DFT results

theta-TaN (space group P-6m2), S on N's site next to a vacancy of N, in the lowest form on its migration path by RPBE (remark: not checked against measurements) -> m_loc (solute) 0.0 Bohr magnetons, ΔM_tot (defective minus pristine cell) 1.3 Bohr magnetons